When ordered Sn0.125Si0.375Ge0.5 (space group No. 115) (-0.8% uniaxial strain along [001]) is calculated with GFN1-xTB (tight binding), the V/N is 24.1 Å³/atom.